Computed values

Crystal  Space group  Method  Remark  Result
PdCoSi2 (palladium cobalt silicide)  P2_1/m, No. 11  optB88-vdW  doubtful: the k-mesh, or the interpolation on it, may be too coarse  average DOS within approximately ±0.2 eV of the Fermi level 0.318 states/eV per atom
Nb2RuFe  P4/mmm  r2SCAN  -  average DOS within approximately ±0.2 eV of the Fermi level 0.680 states/eV per atom; Fermi-surface average of vF 3.558 10⁵ m/s; spin polarization near the Fermi level 28.73 %; largest atomic spin magnetic moment 2.020 Bohr magnetons